interstitial Y in amorphous SiOCN containing 11% H, charge 0 e, most stable site in each amorphous cell, cell-averaged / r2SCAN (remark: the glass is a bond-switching model; charge or spin leaves the guest in some cells) / electrons lost by Y according to Bader charge analysis 2.06 e / N↑ − N↓ 1 Bohr magnetons